Calculated properties

compound & space group & system & functional & remark & dissociative adsorption barrier of gas-phase H$_{2}$O (r2SCAN) [eV] \\
\hline
(101)-oriented Ir3 La2 Sn5 surface & Ibam & - & r2SCAN meta-GGA & on (101), with the saddle 0.21 eV below the gas & 0.00 \\
Ta3GaC & Cmcm & (010) surface & r2SCAN meta-GGA & on (010), with the saddle 0.57 eV below the gas & 0.00 \\
(110)-oriented Cu2 Zn1 Zr1 surface & Fm-3m & - & r2SCAN meta-GGA & on (110), with the saddle 0.73 eV below the gas & 0.00 \\
(130)-oriented B1 N2 Zr4 surface & Cmcm & - & r2SCAN meta-GGA & on (130), with the saddle 0.77 eV below the gas & 0.00 \\